First-principles data

Calculations on the band of the Hf-O stretch of OH bonded to Hf (one mode per cell) at the reacting site after the step Hf-O-H* + AlMe3 → Hf-O-AlMe2* + CH4 (earlier: HfCl4 binds at O-H and loses Cl as HCl, then H2O replaces the grafted group's Cl with OH, releasing HCl (three times)) on α-cristobalite SiO2(101) with 4.9 single silanols per nm² (1.6 nm² cell) with r2SCAN+rVV10 (remark: the product may have lower forms) yield a mean length of the stretching bonds of 1.976 Å and a Cartesian force constant between the bond's two atoms (along the bond) of 18.3 eV/Å². Calculations on a titanium-on-zinc substitution in ZnSe (in its lowest form at each charge) with DD-r2SCAN (remark: not checked against measurements) yield a transition level above valence band (+2/+1) of 0.45 eV, a pressure coefficient of the transition level's height above the valence band (+2/+1) of -29 meV/GPa and a pressure coefficient of the transition level's depth below the conduction band (+2/+1) of 99 meV/GPa. Calculations on an F atom (bonded to Al of the surface; one of 2 alike) of reacted F2 (split into 2 × F (on Al)) on clean Al(111) (coverage 0.91 per nm²) with r2SCAN ΔSCF on r2SCAN+rVV10 geometries (remark: not checked against measurements; other products may be lower) yield a core-level F 1s binding-energy shift (relative to F bonded to F in gaseous F2, after adding the adsorbate-free surface's work function) of -8.89 eV, an initial-state part of the F 1s shift (relative to F bonded to F in gaseous F2, after adding the adsorbate-free surface's work function) of -5.08 eV and a final-state (screening) part of the F 1s shift (relative to F bonded to F in gaseous F2, after adding the adsorbate-free surface's work function) of -3.81 eV. With DFT-PBEsol, we obtain for the band of the antisymmetric stretch of H bonded to Ru and Si (mixed with the symmetric stretch of H bonded to Ru and Si; 2 modes per cell) at the reacting site after the step SiH3(NiPr2) → SiH3* + NiPr2* on bare Ru(0001) (1.0 nm² cell) (remark: such values missed their lab check in r2SCAN+rVV10; the product may have lower forms) a harmonic wavenumber (intensity-weighted mean) of 844 cm-1.